Simulation summary

the gas-phase dissociative electron attachment e⁻ + CMe → C⁻ + CH3 / r2SCAN-D4//ωB97X-D3(BJ) (remark: not checked against measurements) / thermodynamic threshold (T = 0 K) 2.16 eV
dissociation of an isolated CHClBrI molecule into CClBrI and H⁻ upon capture of a free electron / CCSD(T)//ωB97X-D3(BJ) (remark: not checked against measurements) / thermodynamic threshold (T = 0 K) 3.21 eV
the gas-phase dissociative electron attachment e⁻ + MnMe2 → MnMe⁻ + CH3 / r2SCAN-D4//ωB97X-D3(BJ) (remark: not checked against measurements) / thermodynamic threshold (T = 0 K) 1.81 eV
dipolar dissociation (DD) channel e⁻ + InH2Br → Br⁻ + [InH2]⁺ + e⁻ (gas phase) / CCSD(T)//ωB97X-D3(BJ) (remark: not checked against measurements) / thermodynamic threshold (T = 0 K) 7.08 eV